Formula & Symmetry & System & Method & Remark & Wind effective valence times resistivity, K, with the current parallel to the atomic jump (negative sign for a wind force along the electron flow) [micro-ohm cm] & Wind-force coefficient K, product of the wind effective valence and the resistivity, with current normal to the c axis (negative = pushed with the electron flow) [micro-ohm cm] \\
\hline
Zr4Al3 & P6/mmm & jump of one host Zr atom into a neighboring Zr vacancy, 3.4 Å jump with fractional vector 0.33, 0.67, 0.24, from the 2e Zr site to the 2d Zr site & r²SCAN + a wind-force scattering model & this method missed its lab check; the calculated sign isn't robust; its sign is often wrong in transition metals & 38 & -24 \\